| Formula | Space group | Case | Theory | Remark | Isotropic ²⁹Si hyperfine coupling a [MHz] | Axial ²⁹Si hyperfine coupling b (A∥ = a + 2b) [MHz] |
|---|---|---|---|---|---|---|
| diamond cubic Si | Fd-3m, no. 227 | zinc–arsenic defect pair (Zn_{Si}–As_{Si}), charge 0, spin 1/2, about Cs symmetry, nucleus: Si with 4 Si at 2.35 to 2.36 Å, 3.81 Å from the atom with the most spin, mean of 2 alike, the higher in isotropic coupling's size of 2 such | DD-PBE0 on HSE06 geometries | the isotropic part lacks core polarization | -5.48 | -2.65 |